Simulation summary

Ti3Si2 (P6322) by r2SCAN (remark: the magnetic order is undecided) -> largest atomic magnetic moment 0.10 μB, saturation magnetic polarisation J_s 0.01 T, absolute DOS spin polarization at E_F 1 %, energy advantage of parallel spin alignment over the best alternative arrangement 1 meV per magnetic atom
Mg11InSe8S4 (P1), (010) surface by r2SCAN (remark: may be polar) -> γ_surf 0.52 J/m2
Ba2VI6 (P21/c) by r2SCAN+U+rVV10 (remark: the magnetic order is undecided) -> net magnetization 0.33 Bohr magnetons per atom
Y7Cu16WO32 (P1) by r2SCAN+U -> shear elastic modulus 73 GPa, Young's modulus of elasticity 193 GPa
Rb2Ir2PtGe3 (Cmcm) by r2SCAN, harmonic -> lowest Γ-point optical phonon frequency (r2SCAN, negative if imaginary) 29 1/cm, highest q = 0 phonon frequency from the analytic part of the r2SCAN dynamical matrix 244 1/cm, softest cell-doubling zone-boundary phonon in r2SCAN (imaginary frequencies given as negative) 13 1/cm, most negative vibrational frequency with the r2SCAN meta-GGA (0 if all frequencies are real) 0 1/cm, highest r2SCAN phonon frequency 245 1/cm, phonon DOS centroid (r2SCAN) 138 1/cm
MgTiPt2 (I4/mmm), (112) surface by r2SCAN -> work function φ 4.22 eV
(001)-oriented TaNb11Si11B surface (Amm2) by PBEsol -> γ_surf 1.98 J/m2
Na3LiWO5 (P-1) by evGW0 -> calculated bandgap energy 6.38 eV